Calculated properties

2H-SiC (P63mc) (started as wurtzite) was studied in PBEsol, where its computed direct band gap equals 3.854 eV. When SiC (3C, F-43m) is measured, the smallest direct gap is 6.0 eV (298 K). rhombohedral AlGaAs2 (R3m, #160) was studied in MACE-MPA-0+D3(BJ) (machine-learned potential), where its volume per atom equals 22.8 Å3/atom.